DFT results

Formula  Space group  Case  Functional  Remark  Result
regular Si-O bond near the interface of Si4O5N2 on Si(001)  -  0.7 Å into the Si from interface 1, total charge 0, reaction: Si-O + H2 → Si-H + H-O  HSE06  one path at one site in one model; not checked against measurements  forward barrier 1.16 eV; reverse barrier 1.37 eV; reaction energy (final less initial state) -0.21 eV
amorphous indium gallium zinc oxide with an atomic ratio of In:Ga:Zn = 1:1:2  -  In atom (neighbours O at 2.09, 2.10, 2.12, 2.18 and 2.21 Å; nearest metal Zn at 3.20 Å; 3.52 Å from the defect) at an O vacancy (charge +2; the missing O was bonded to 1 In, 1 Ga and 2 Zn; nearest metals Zn at 2.4 Å, Zn at 2.4 Å, Ga at 2.6 Å, Zn at 3.3 Å and Ga at 3.4 Å)  HSE06 ΔSCF on r2SCAN geometries  not checked against measurements; a learned potential made the glass; includes a lasting rearrangement of the glass; without the cell's charged background, about 0.2 eV higher per unit of positive charge  core-level In 3d binding-energy shift (relative to its element's mean in the defect-free film) -0.45 eV
4H-SiC  -  Co-on-Si substitution, substitution at the 2b Wyckoff site, 4-fold coordinated by carbon, mean distance 1.89 Å, chemical potentials set to those of the pure elements  rev-vdW-DF2 with HSE06 band edges  not checked against measurements  formation energy with Fermi level in mid gap 3.97 eV; most stable charge with Fermi level in mid gap 0.00 e
sapphire (Al2O3)  -  Sb-on-Al substitution, charge -3, spin 1/2, about C1 symmetry, nucleus: O with 4 Al at 1.86 to 2.06 Å, 2.92 Å from the atom with the most spin  HSE06  this charge is never the stable one  isotropic ¹⁷O hyperfine coupling a -40.8 MHz; axial ¹⁷O hyperfine coupling b (A∥ = a + 2b) -6.03 MHz; quadrupole coupling eQVzz/h of ¹⁷O 3.42 MHz; field-gradient asymmetry η 0.52; net spin on the atom (in its Voronoi cell) 0.045 electrons; net s spin on the atom (in its PAW sphere) 0.004 electrons
gaseous Sn(hmds)  -  name: (bis(trimethylsilyl)amido)tin  ωB97M-V without VV10//ωB97X-D3(BJ)  -  dipole moment 0.00 D
Al5Mo  R-3c  exactly stoichiometric  r2SCAN + transition-state theory with r2SCAN vibrations  this method missed its lab check on diffusion in compounds; a lower path may exist  Arrhenius activation energy at 300 °C of the net-transport (not tracer) diffusivity of Al (in the basal plane) 1.45 eV; log10 of the net-transport (not tracer) diffusivity of Al in cm²/s at 100 °C (in the basal plane) -21.4; log10 of the net-transport (not tracer) diffusivity of Al in cm²/s at 300 °C (in the basal plane) -14.5; log10 of the net-transport (not tracer) diffusivity of Al in cm²/s at 400 °C (in the basal plane) -12.6; prefactor of the net-transport (not tracer) diffusivity of Al (in the basal plane) 0.02 cm²/s; activation volume of the net-transport (not tracer) diffusivity of Al (in the basal plane) 0.78 atomic volumes
the gas-phase dissociation ICN → CN + I  -  parent molecule: cyanogen iodide  CCSD(T)//ωB97X-D3(BJ)  not checked against measurements  bond dissociation energy at 0 K 3.25 eV
organosilicate glass (SiCOH) with CH3/Si = 2/3 (Si27C18O45H54 model)  -  reaction Si-O + NH3 → Si-NH2 + H-O of one molecule with one Si-O bond, representative scissile bond of 1.61 Å, attacked Si center 4-fold coordinated by O, departing O 2-fold by Si with a bond angle of 139°  r2SCAN+rVV10  not checked against measurements; the glass is a bond-switching model  energy of the molecule beside the bond before it reacts (relative to the free gas and the empty glass) -0.25 eV